Simulation summary

| Formula | Space group | Theory | Remark | Formation energy referenced to the Fd-3m phases of LaIr₂ and LaCo₂ [meV per atom] |
|---|---|---|---|---|
| Co₃IrLa₂ | R-3m, no. 166 | r2SCAN+rVV10 | doubtful: the cells may be in different spin or electronic states, so their differences needn't come from the stated change | 46.99 |